compound & space group & theory & result \\
\hline
Mn2RhGa & P4/mmm & DFT (PBE) & near-Fermi-level density of states (DOS, window half-width ≈ 0.2 eV) 0.602 states/eV per atom; average v$_{F}$ 3.494 10⁵ m/s; spin polarization P close to the Fermi level -23.58 %; largest single-site spin moment (m$_{max}$) 3.350 μ_B \\
MgB2TiO6 & R-3 & DFT (PBEsol) & lowest q = 0 optical phonon frequency ν$_{opt}$ (minus sign if imaginary) 234.1 cm⁻¹; mean clamped-ion dielectric constant 4.304; mean long-wavelength refractive index 2.075; birefringence Δn (n$_{e}$ − n$_{o}$) -0.219 \\